| Compound | Symmetry | Method | E_f [eV/atom] |
|---|---|---|---|
| Hg₃Zn₃STe₅ | No. 156 | PBEsol+D3(BJ) | -0.13 |
| titanium aluminum carbide 312 | No. 194 | PET-OMAD-S (machine-learned potential) | -0.84 |
| TaSiC₂ | No. 156 | PBE | 0.07 |
| LiAgS | No. 129 | PBEsol | -0.61 |